Compound	Case	Theory	Result
gaseous InCl2(NH3)	name: amminedichloroindium	ωB97X-D3(BJ)	zero-point energy 1.096 eV; lowest harmonic wavenumber 84 cm-1; highest harmonic wavenumber 3626 cm-1
gaseous GaFI⁻	singlet, anion of: fluoroiodogallium	ωB97X-D3(BJ)	zero-point energy 0.049 eV
gaseous Ga(MeCp)Me2⁺	doublet, cation of: dimethyl(methylcyclopentadienyl)gallium	ωB97X-D3(BJ)	zero-point energy 4.969 eV
gaseous Nb(OEt)3⁺	doublet, cation of: triethoxoniobium	ωB97X-D3(BJ)	zero-point energy 5.782 eV